compound  system  theory  remark  result
non-crystalline InGaZnO4  In atom (with a share of the trapped electrons; neighbours O at 2.19, 2.23, 2.35 and 2.36 Å; nearest metal Zn at 2.69 Å; 3.23 Å from the defect) at interstitial H (charge -1; as a hydroxyl; nearest metals Ga at 2.5 Å, In at 2.6 Å, Zn at 2.8 Å, Zn at 2.9 Å and In at 3.1 Å)  LAK on r2SCAN geometries  such values missed their lab check, which had only other elements; a learned potential made the glass; it may ionize in a larger cell; metals trap two of the electrons, and in HSE06 such forms are almost never as stable as charge +1; the sign means little, as η is near 1  ¹¹⁵In NQCC (C_Q) -248 MHz; asymmetry parameter η of the electric field gradient tensor 0.94
amorphous In-Ga-Zn-O (In:Ga:Zn = 2:1:1)  In atom (bonded to 5 O at 2.08 to 2.19 Å) (the lower in coupling of 2 such), defect-free, quenched sample 1  LAK on r2SCAN geometries  such values missed their lab check, which had only other elements; a learned potential made the glass  ¹¹⁵In NQCC (C_Q) -206 MHz
amorphous In-Ga-Zn-O (In:Ga:Zn = 4:1:1)  In atom (bonded to 5 O; 3.71 Å from the defect) at an O vacancy (charge +2; the missing O was bonded to 3 In and 1 Zn; nearest metals In at 2.3 Å, In at 2.4 Å, In at 2.4 Å, Zn at 2.7 Å and Ga at 3.6 Å)  HSE06 on r2SCAN geometries  such values missed their lab check, which had only other elements; a learned potential made the glass; includes a lasting rearrangement of the glass  ¹¹⁵In NQCC (C_Q) 213 MHz
amorphous In-Ga-Zn-O (In:Ga:Zn = 3:1:1)  In atom (bonded to 5 O; to 6 O without the defect; 2.39 Å from the defect) at an O vacancy (charge +2; the missing O was bonded to 2 In, 1 Ga and 1 Zn; nearest metals Zn at 2.1 Å, In at 2.4 Å, Ga at 2.5 Å, In at 2.7 Å and Zn at 3.3 Å)  DFT-r2SCAN  such values missed their lab check, which had only other elements; a learned potential made the glass; includes a lasting rearrangement of the glass  ¹¹⁵In NQCC (C_Q) -157 MHz; asymmetry parameter η of the electric field gradient tensor 0.84
amorphous oxide of In and Ga in the atomic ratio 3:1  In atom (bonded to 5 O; 3.88 Å from the defect) at an O vacancy holding one H (charge +1; as H on metal; the missing O was bonded to 3 In; nearest metals In at 2.0 Å, In at 2.1 Å, In at 2.2 Å, In at 3.7 Å and In at 3.7 Å)  LAK on r2SCAN geometries  such values missed their lab check, which had only other elements; a learned potential made the glass  ¹¹⁵In NQCC (C_Q) -419 MHz
non-crystalline In2O3  In atom (bonded to 6 O; 3.84 Å from the defect) at an O vacancy (charge 0; the missing O was bonded to 3 In; nearest metals In at 1.9 Å, In at 2.4 Å, In at 3.1 Å, In at 3.7 Å and In at 3.8 Å)  DFT-r2SCAN  such values missed their lab check, which had only other elements; a learned potential made the glass; the structure isn't a minimum in HSE06; it may ionize in a larger cell; includes a lasting rearrangement of the glass  ¹¹⁵In NQCC (C_Q) 61 MHz; asymmetry parameter η of the electric field gradient tensor 0.63
amorphous In-Ga-Zn-O (In:Ga:Zn = 4:2:3)  In atom (bonded to 5 O; 3.76 Å from the defect) at an O vacancy holding one H (charge +1; as H on metal; the missing O was bonded to 3 In; nearest metals In at 2.0 Å, In at 2.5 Å, Zn at 2.8 Å, In at 2.9 Å and In at 3.3 Å)  DFT-r2SCAN  such values missed their lab check, which had only other elements; a learned potential made the glass  ¹¹⁵In NQCC (C_Q) -245 MHz; asymmetry parameter η of the electric field gradient tensor 0.28
amorphous In-Ga-Zn oxide (In:Ga:Zn = 10:1:1)  In atom (bonded to 5 O and 1 H; to 6 O without the defect; 2.14 Å from the defect) at an O vacancy holding one H (charge -1; as H on metal; the missing O was bonded to 4 In; nearest metals In at 2.2 Å, In at 2.2 Å, In at 2.2 Å, In at 2.3 Å and In at 3.6 Å)  HSE06 on r2SCAN geometries  such values missed their lab check, which had only other elements; a learned potential made the glass; it may ionize in a larger cell; metals trap two of the electrons, and in HSE06 such forms are almost never as stable as charge +1  ¹¹⁵In NQCC (C_Q) 240 MHz